First-principles data

YB6 (110)/GdAlO3 (100) | r2SCAN+rVV10 | shortest nearest-neighbour distance across the interface 1.45 Å | interface dipole barrier 1.83 eV
Fm-3m Pt(111) on P42/mcm AgTaF6(102) | r2SCAN+rVV10 | shortest nearest-neighbour distance across the interface 2.35 Å | interface dipole barrier -1.44 eV
TiSi (210)/ZnAl2S4 (100) | r2SCAN+rVV10 | shortest nearest-neighbour distance across the interface 2.20 Å | interface dipole barrier -1.05 eV
Al (111)/Sr3GaN3 (0001) | r2SCAN+rVV10 | shortest nearest-neighbour distance across the interface 1.87 Å | interface dipole barrier 1.85 eV
ScS (100)/Th2N2Te (103) | r2SCAN+rVV10 | shortest nearest-neighbour distance across the interface 2.15 Å | interface dipole barrier 0.0137 eV
RuAl (110)/SrMg2As2 (10-11) | r2SCAN+rVV10 | shortest nearest-neighbour distance across the interface 2.56 Å | interface dipole barrier 2.13 eV
ZrH2 (101)/AgAlTe2 (103), fit 4 | r2SCAN+rVV10 | shortest nearest-neighbour distance across the interface 2.43 Å | interface dipole barrier -0.952 eV
SrTl (111)/SiO2 (101) (I-42d) | r2SCAN+rVV10 | shortest nearest-neighbour distance across the interface 2.40 Å
Ti2AlN (0001)/AlP (111)A | r2SCAN+rVV10 | shortest nearest-neighbour distance across the interface 2.49 Å | interface dipole barrier 1.16 eV
rock-salt NbN (100)/GaSb (100) | r2SCAN+rVV10 | shortest nearest-neighbour distance across the interface 2.43 Å | interface dipole barrier -1.25 eV
VTc (110)/ferroelectric orthorhombic HfO2 (110) | r2SCAN+rVV10 | shortest nearest-neighbour distance across the interface 1.82 Å | interface dipole barrier 1.66 eV
Pm-3m FeCo(110) on P42/ncm AuBr(001) | r2SCAN+rVV10 | shortest nearest-neighbour distance across the interface 2.47 Å | interface dipole barrier -0.518 eV
Fm-3m Rh(100) on P4/nmm SnO(001) | r2SCAN+rVV10 | shortest nearest-neighbour distance across the interface 2.79 Å | interface dipole barrier 0.850 eV
Pbca ZnAs(001) on P3221 SiO2(10-10) | r2SCAN+rVV10 | shortest nearest-neighbour distance across the interface 1.86 Å
Pm-3m ZrIr3(110) on Pm-3m LaAlO3(110) | r2SCAN+rVV10 | shortest nearest-neighbour distance across the interface 2.05 Å | interface dipole barrier 0.190 eV
Ta2N (10-10)/CaCN2 (01-12) | r2SCAN+rVV10 | shortest nearest-neighbour distance across the interface 2.14 Å | interface dipole barrier 1.81 eV
Ti5Te4 (110)/HfSiO4 (110) | r2SCAN+rVV10 | shortest nearest-neighbour distance across the interface 2.10 Å | interface dipole barrier -0.191 eV
ZrAl3 (101)/rhombohedral GeTe (11-20) | r2SCAN+rVV10 | shortest nearest-neighbour distance across the interface 2.46 Å | interface dipole barrier -0.545 eV
PdCoO2 (01-12)/InOF (101) | r2SCAN+rVV10 | shortest nearest-neighbour distance across the interface 1.85 Å | interface dipole barrier -0.252 eV
Ti5Si3 (10-10)/HgCdTe2 (100) [zincblende (110)], fit 2 | r2SCAN+rVV10 | shortest nearest-neighbour distance across the interface 2.67 Å | interface dipole barrier -0.635 eV
YGe3 (010)/Al (100) | r2SCAN+rVV10 | shortest nearest-neighbour distance across the interface 2.60 Å
Pb (100)/NaMgF3 (101) | r2SCAN+rVV10 | shortest nearest-neighbour distance across the interface 2.90 Å | interface dipole barrier 0.272 eV
Sn (101)/BAs (110), fit 3 | r2SCAN+rVV10 | shortest nearest-neighbour distance across the interface 2.34 Å | interface dipole barrier -0.900 eV
rock-salt NbN (100)/In2O3 (100) | r2SCAN+rVV10 | shortest nearest-neighbour distance across the interface 1.80 Å | interface dipole barrier -2.61 eV
Pm-3m ZrIr3(100) on Fd-3m C(100), fit 2 | r2SCAN+rVV10 | shortest nearest-neighbour distance across the interface 1.92 Å
Pm-3m AuZn(110) on Fm-3m SrS(100) | r2SCAN+rVV10 | shortest nearest-neighbour distance across the interface 2.41 Å | interface dipole barrier 1.50 eV
Fm-3m TiN(100) on R-3m B6As(10-11) | r2SCAN+rVV10 | shortest nearest-neighbour distance across the interface 2.31 Å | interface dipole barrier -2.93 eV
I4/m Ti5Te4(100) on Fm-3m PbTe(110) | r2SCAN+rVV10 | shortest nearest-neighbour distance across the interface 2.76 Å | interface dipole barrier -0.443 eV
Cmcm SrSn(111) on I4/mcm KN3(100), fit 2 | r2SCAN+rVV10 | shortest nearest-neighbour distance across the interface 2.57 Å | interface dipole barrier 0.875 eV
Au (110)/ScN (100), fit 2 | r2SCAN+rVV10 | shortest nearest-neighbour distance across the interface 2.28 Å | interface dipole barrier 1.69 eV
P63/mmc Ti(10-10) on Pbcn CaB2O4(001), fit 3 | r2SCAN+rVV10 | shortest nearest-neighbour distance across the interface 1.94 Å | interface dipole barrier 1.68 eV
Ag (111)/BaPdS2 (010), fit 3 | r2SCAN+rVV10 | shortest nearest-neighbour distance across the interface 2.62 Å | interface dipole barrier 1.31 eV